r2SCAN meta-GGA run on 2H-BaNiO3 in P63/mmc, -2% biaxial strain in the (0001) plane finished: calculated band gap = 1.5 eV
optB88-vdW run on AgNCO in R3m finished: lowest optical phonon frequency at Γ (imaginary shown as negative) = 52.13 1/cm
B3LYP run on Cu3TaS3Te in R3m, +1% uniaxial deformation along [1-100] finished: calculated band gap = 2.9 eV
HSE06 hybrid DFT run on NaInP in P-1 finished: calculated E_g^dir = 1.440 eV
DFT (PBEsol) run on Ni3B2 in Immm, -2% uniaxial deformation along [001] finished: calculated band gap = 0.0 eV
rVV10 run on Na2LaSbTe3S in Pm finished: E_form = -1.0 eV per atom
r2SCAN meta-GGA run on LiNi2 in Pnma, using the MgNi2 cell parameters finished: polycrystalline P-wave velocity = 3.884 km s⁻¹, polycrystalline transverse sound velocity = 2.044 km s⁻¹, θ_D from elastic constants = 294.6 K
r2SCAN meta-GGA run on Ag6AsPS6 in R3, 1.5 GPa finished: unit cell dimension a = 10.55 Å, c-axis length = 8.936 Å, crystallographic density D_x = 5.468 g/cm^3, nearest-neighbor distance averaged over all atoms = 2.302 Å, shortest bond length from As to its first coordination sphere = 2.278 Å, longest center-to-vertex distance in the As coordination polyhedron = 2.278 Å